When the (110) surface of Nb-Cr-Mn compound Nb5CrMn4 (#123) (6.4 Å film) is calculated with PBEsol, the net spin moment is 0.49 μB per atom.
When the (111) surface of hafnium cobalt boride Hf2Co6B (#225) (8.6 Å film) is calculated with PBEsol+DMFT, the max. long-lived d moment (PM state) is 0.517 Bohr magnetons, the instantaneous d-shell moment (maximum over sites) is 1.486 Bohr magnetons and the ratio of the quasiparticle effective mass to the band mass is 1.804.
When substitutional silicon on the carbon site in titanium aluminum carbide Ti3AlC (#63) (1 in 6) is calculated with r2SCAN, the density of electronic states g(E) within roughly 0.4 eV on either side of the Fermi level is 0.627 states/eV per atom.
We ran MACE-MPA-0 (machine-learned potential) on the (010) surface of Hf4CN (Cmmm) (3.8 Å film) and found that its surface energy γ is 1.99 J m⁻².
We ran rev-vdW-DF2 on substitutional phosphorus on the sulfur site (site 1 of 2) in TaS2H (#160) (1 in 14) (remark: doubtful: the moment doesn't fit the electron count, so bands are partly filled on this k-mesh) and found that its total magnetic moment per cell is 0.541 Bohr magnetons and its largest atomic spin magnetic moment is 0.099 Bohr magnetons.
We ran HSE06@PBE on neutral antisite selenium on the sulfur sublattice (site 7 of 7) in WMo3S7Se (#8) (24-atom cell) and found that its computed max. energy gap near E_F is 1.320 eV and its computed HOMO-LUMO energy gap ΔE_HL is 1.320 eV.
When substitutional cadmium on the gallium site (site 2 of 4) in δ-GaSe (#186) (12.5% Cd) is calculated with rVV10 (remark: doubtful), the total magnetic moment per cell is 0.156 Bohr magnetons and the largest atomic spin magnetic moment is 0.101 Bohr magnetons.
We ran HSE06 on the (10-10) surface of Sc-Fe-Ga-Sn compound Sc3FeGa3Sn2 (#189) (6.0 Å film) and found that its electron work function is 4.09 eV.